First-principles data

Formula  Symmetry  System  Method  Remark  Surface energy [J/m2]
Li2CuSb(331) slab  F-43m, no. 216  -  r2SCAN+rVV10  may be polar  0.74
C40 niobium disilicide(10-12) slab  P6422, no. 181  -  r2SCAN  -  2.25
ZrWMo(013) slab  Imma, no. 74  -  r2SCAN  -  2.93
TiW(331) slab  Fd-3m, no. 227  -  r2SCAN  -  2.55
Cu2InSe2S  Cc  (101) surface  r2SCAN  -  0.48
LuAgSb2(001) slab  P4/nmm, no. 129  -  r2SCAN  -  0.62
PrPt2Zn4  P42/mnm  (310) surface  r2SCAN  -  1.26
Ti2AuAl(112) slab  I4/mmm, no. 139  -  r2SCAN  -  1.78
GdFeNi4(11-20) slab  P-6m2, no. 187  -  r2SCAN  -  2.00
Ir4Ge5(112) slab  P-4c2, no. 116  -  r2SCAN+rVV10  -  1.94
Mo3Zn2N(111) slab  P4132, no. 213  -  r2SCAN  -  2.26
Ti3MoIr2(100) slab  Cmmm, no. 65  -  r2SCAN  -  2.63
Sc3PN(011) slab  Pnma, no. 62  -  r2SCAN  -  1.58
Sr3CdS4(110) slab  P-43m, no. 215  -  r2SCAN  -  0.46
Ca8NiPt7F48(01-12) slab  R-3, no. 148  no spin  r2SCAN  -  0.37
Mg2Cd2TeSe3(30-1) slab  C2, no. 5  -  r2SCAN  -  0.42